Simulation summary

BEEF-vdW on rev-vdW-DF2 geometries run on bare monoclinic WO3(001), ordered monolayer of the thiol C7H8S (R-SH → RS* + H*, R = benzyl, H* on a surface anion), 1.84 molecules per nm², 1 per cell (remark: this kind of calculation missed its lab check; such changes were mostly too negative; protons moved, so the layer isn't quite the equation's product) finished: vacuum level shift ΔE_vac on coating, excluding band bending = -1.25 eV
r2SCAN+rVV10 on rev-vdW-DF2 geometries run on unmodified AlN (10-10) surface, ordered monolayer of the amine C8H19N (R-NH2 → RNH2*, R = octyl), 4.32 molecules per nm², 2 per cell (remark: this kind of calculation missed its lab check; such changes were mostly too negative; protons moved, so the layer isn't quite the equation's product) finished: vacuum level shift ΔE_vac on coating, excluding band bending = -0.22 eV
rev-vdW-DF2 run on bare anatase TiO2(101), ordered monolayer of the carboxylic acid C9H18O2 (R-COOH → RCOO* + H*, R = octyl, H* on a surface anion), 3.45 molecules per nm², 2 per cell (remark: this kind of calculation missed its lab check; such changes were mostly too negative) finished: vacuum level shift ΔE_vac on coating, excluding band bending = -1.24 eV
optB88-vdW on rev-vdW-DF2 geometries run on bare wurtzite ZnO(10-10), ordered monolayer of C6H6O (R-OH → RO* + H*, R = phenyl, H* on a surface anion), 2.39 molecules per nm², 2 per cell (remark: this kind of calculation missed its lab check; such changes were mostly too negative) finished: vacuum level shift ΔE_vac on coating, excluding band bending = -0.58 eV
rev-vdW-DF2 run on bare RuAl(110), ordered monolayer of the amine C8H19N (R-NH2 → RNH2*, R = octyl), 5.32 molecules per nm², 2 per cell (remark: this kind of calculation missed its lab check; r2SCAN+rVV10's magnetism here may be an artefact; such changes were mostly too negative; its size may be too small, as electrons may leak into the layer) finished: work function shift ΔΦ on coating = -3.15 eV
rev-vdW-DF2 run on bare Ta(110) surface, ordered monolayer of the alcohol C8H18O (R-OH → RO* + ½ H2, R = octyl), 5.21 molecules per nm², 2 per cell (remark: this kind of calculation missed its lab check; such changes were mostly too negative) finished: work function shift ΔΦ on coating = -2.62 eV
BEEF-vdW on rev-vdW-DF2 geometries run on bare Pt(111) surface, ordered monolayer of the amine C10H6F17N (R-NH2 → RNH2*, R = 1H,1H,2H,2H-perfluorodecyl), 3.75 molecules per nm², 1 per cell (remark: this kind of calculation missed its lab check; such changes were mostly too negative) finished: work function shift ΔΦ on coating = -1.97 eV
r2SCAN+rVV10 on rev-vdW-DF2 geometries run on pristine (110) surface of rutile SnO2, ordered monolayer of the phosphonic acid C11H25O4P (R-PO(OH)2 → RPO3H* + H*, R = 11-hydroxyundecyl, H* on a surface anion), 4.66 molecules per nm², 2 per cell (remark: this kind of calculation missed its lab check; sensitive to the slab's thickness; such changes were mostly too negative; not every molecule is bonded to the surface; a proton has passed between the heads, so the equation gives their average form) finished: vacuum level shift ΔE_vac on coating, excluding band bending = -1.06 eV